compound, symmetry, case, method, E_surf [J/m^2]
Rb2Pb4O7, P-1, "(010) surface, ending in Rb2PbO2 over O", DFT (r2SCAN), 0.31
V2Sr3O8(01-15) surface, R-3m, terminated by O over 2 O, DFT (r2SCAN), 0.67
Pt3NiB2(001) surface, C2/m, terminated by PtB over Ni, DFT (r2SCAN), 1.92
TlCu4S3, P4/mmm, "(102) surface, ending in Cu over Cu and S", DFT (r2SCAN), 0.26